First-principles data

| Compound | Case | Theory | Remark | Formation energy in charge state -1 [eV] |
|---|---|---|---|---|
| oxygen interstitial defect in amorphous In-Ga-Zn oxide of metal composition In:Ga:Zn = 1:4:1 | at a site where it rests at charge 0 as a peroxide ion, with O bonded to Ga at 2.06 Å, In at 2.26 Å, Zn at 2.29 Å, and O bonded to Ga at 1.97 Å, In at 2.17 Å, Fermi level at the conduction band minimum, against ½O2 | HSE06 | a learned potential made the glass; not checked against measurements, and a related check on crystals missed; a single hole may be bound too weakly; one site in one model | 0.71 |